Computed values

cubic NbTaNa$_2$O$_6$ (Fm$\bar{3}$m)
functional: DFT (PBEsol)
remark: doubtful
directionally averaged hole effective mass (harmonic mean): 1.545 m_e

rhombohedral Ga$_2$AlInO$_6$ (R3)
functional: DFT (PBEsol)
remark: doubtful
directionally averaged hole effective mass (harmonic mean): 1.605 m_e

monoclinic ordered GeS$_{0.5}$Se$_{0.5}$ (P2$_1$/m)
functional: rVV10
directionally averaged hole effective mass (harmonic mean): 0.607 m_e

rhombohedral ordered AlP$_{0.8}$As$_{0.2}$ (R3m)
functional: LAK
directionally averaged hole effective mass (harmonic mean): 0.412 m_e

rhombohedral CdZnSiGeO$_6$ (R3)
functional: DFT (PBE)
directionally averaged hole effective mass (harmonic mean): 1.913 m_e

monoclinic Mg$_2$Cs$_2$BrCl$_2$I$_3$ (Pm)
functional: DFT (PBEsol)
directionally averaged hole effective mass (harmonic mean): 0.768 m_e
energy relative to the composition-weighted average of Cs$_2$Mg$_2$Br$_3$I$_3$ and Cs$_2$Mg$_2$Cl$_3$I$_3$ in their Pm forms: -2.169 meV atom⁻¹

Mg3S2Te (P31m)
functional: DFT (PBEsol)
remark: doubtful
directionally averaged hole effective mass (harmonic mean): 0.982 m_e

2H-WS$_2$, 2D sheet, 1-layer
functional: r2SCAN meta-GGA
directionally averaged hole effective mass (harmonic mean): 0.411 m_e

BaSrTiHfO6 (I-4)
functional: DFT (PBEsol)
remark: doubtful
directionally averaged hole effective mass (harmonic mean): 1.376 m_e

monoclinic GeHf$_3$Si$_2$N$_8$ (Pm)
functional: DFT (PBE)
remark: doubtful
directionally averaged hole effective mass (harmonic mean): 1.525 m_e

rhombohedral GeSb$_2$STe$_3$ (R3m)
functional: rev-vdW-DF2
remark: doubtful: the gap is so narrow that the bands may be inverted
directionally averaged hole effective mass (harmonic mean): 0.093 m_e

orthorhombic Sc$_3$InAlN$_5$ (Imm2)
functional: DFT (PBEsol)
directionally averaged hole effective mass (harmonic mean): 0.456 m_e
energy relative to the composition-weighted average of Al$_2$Sc$_3$N$_5$ and In$_2$Sc$_3$N$_5$ in their Immm forms: 35.85 meV atom⁻¹

trigonal GaTlSeTe (P3m1), 2D sheet, 1-layer
functional: PBE+D3(BJ)
directionally averaged hole effective mass (harmonic mean): 3.213 m_e

Rb2CdI2Cl2 (I4/mmm)
functional: PBE+D3(BJ)
remark: doubtful
directionally averaged hole effective mass (harmonic mean): 1.313 m_e

orthorhombic AlGaInAs$_3$ (Imm2)
functional: TPSS
directionally averaged hole effective mass (harmonic mean): 0.086 m_e

orthorhombic Bi$_2$Ca$_4$S (Fmmm)
functional: DFT (PBEsol)
directionally averaged hole effective mass (harmonic mean): 0.160 m_e

trigonal SnGe$_2$S$_3$Se$_3$ (P31m)
functional: r2SCAN+D3(BJ)-ATM
remark: doubtful
directionally averaged hole effective mass (harmonic mean): 0.567 m_e

cubic Mg$_4$NaRb$_3$F$_{12}$ (Im$\bar{3}$m)
functional: DFT (PBE)
remark: doubtful
directionally averaged hole effective mass (harmonic mean): 2.646 m_e

monoclinic MoWS$_2$Se$_2$ (Cm), 2D sheet, 1-layer
functional: r2SCAN+D3(BJ)
remark: doubtful
directionally averaged hole effective mass (harmonic mean): 0.525 m_e

triclinic SiGeS$_2$Se$_2$ (P1)
functional: DFT (PBEsol)
remark: doubtful
directionally averaged hole effective mass (harmonic mean): 0.470 m_e

monoclinic Sn$_2$Ge$_2$Se$_2$STe (Pm)
functional: rSCAN
directionally averaged hole effective mass (harmonic mean): 0.275 m_e

triclinic Al$_3$Ga$_2$InAs$_3$P$_3$ (P1)
functional: DFT (PBE)
directionally averaged hole effective mass (harmonic mean): 0.217 m_e

BaPbSn2F8 (C2/m)
functional: DFT-LDA
directionally averaged hole effective mass (harmonic mean): 2.584 m_e

orthorhombic Cd$_{10}$Se$_8$TeS (C222)
functional: DFT (PBE)
directionally averaged hole effective mass (harmonic mean): 0.150 m_e
energy relative to the composition-weighted average of Cd$_5$Se$_4$Te and Cd$_5$Se$_4$S in their I$\bar{4}$m2 forms: 0.517 meV atom⁻¹